First-principles data

[GGA-PBEsol] hexagonal NiCuZn4 (space group P6/mmm): near-Fermi-level density of states (DOS, window half-width ≈ 0.2 eV) = 0.288 states/eV per atom
[r²SCAN] Nb, at 2 GPa: near-Fermi-level density of states (DOS, window half-width ≈ 0.2 eV) = 1.453 states/eV per atom, average electron speed at the Fermi level = 5.829 10⁵ m/s
[GGA-PBE] La2RuAlO6 (space group P4/mmm): near-Fermi-level density of states (DOS, window half-width ≈ 0.2 eV) = 0.310 states/eV per atom, spin polarization near the Fermi level = -19.67 %
[LDA+SOC] AlB2-type VB2: near-Fermi-level density of states (DOS, window half-width ≈ 0.2 eV) = 0.413 states/eV per atom, average electron speed at the Fermi level = 4.851 10⁵ m/s
[r²SCAN] tetragonal Co2PtNi5 (space group P4/mmm): near-Fermi-level density of states (DOS, window half-width ≈ 0.2 eV) = 0.962 states/eV per atom, spin polarization near the Fermi level = -71.50 %, largest local magnetic moment (spin contribution) = 2.026 Bohr magnetons
[PBEsol+SOC] CuMgAsBr, sheet: near-Fermi-level density of states (DOS, window half-width ≈ 0.2 eV) = 0.232 states/eV per atom
[TPSS] rhombohedral LiVO2 (space group R3m) (remark: doubtful): near-Fermi-level density of states (DOS, window half-width ≈ 0.2 eV) = 0.537 states/eV per atom, average electron speed at the Fermi level = 2.708 10⁵ m/s
[WC] InS (space group Fm-3m): near-Fermi-level density of states (DOS, window half-width ≈ 0.2 eV) = 0.486 states/eV per atom, average electron speed at the Fermi level = 7.903 10⁵ m/s